NbReS3Se (P3m1) by HSE06+D3(BJ) -> cell volume per atom 17.5 Å^3/atom